{"formula": "Al3NiPt", "sg": "P3m1, no. 156", "xc": "HSE", "bulk elastic modulus [GPa]": 152}
{"formula": "MgCd2HgS4", "sg": "I-42m", "xc": "revTPSS", "strong optical absorption onset E_onset at 10 μm⁻¹ [eV]": 2.757, "optical reflectance for 589 nm light [%]": 20.84, "n(589 nm)": 2.652, "optical constant k at λ = 589 nm": 0.252, "n(193 nm)": 2.172, "optical constant k at λ = 193 nm": 1.593}